First-principles data

compound; symmetry; method; result
Cs2RbAlCl6; Fm-3m; r2SCAN+rVV10; "electric field gradient V_zz at Cs 0.00 ×10²¹ V/m²; electric field gradient V_zz at Rb 0.00 ×10²¹ V/m²; electric field gradient V_zz at Al 0.00 ×10²¹ V/m²; electric field gradient V_zz at Cl 9.60 ×10²¹ V/m²; Cl-site field-gradient asymmetry parameter 0.00; abs(C_Q) for Cl 19.0 MHz"
PbGa2Cl6; C2/c; r2SCAN+rVV10; "electric field gradient V_zz at Pb -11.9 ×10²¹ V/m²; Pb-site field-gradient asymmetry parameter 0.87; electric field gradient V_zz at Ga -12.1 ×10²¹ V/m²; Ga-site field-gradient asymmetry parameter 0.40; abs(C_Q) for Ga 49.9 MHz; Ga NQR frequency ν_NQR (highest line) 25.6 MHz"